First-principles data

Be2NiFeO4 (P-3m1)
functional: r2SCAN+U
mean atomic volume: 8.9 Å3/atom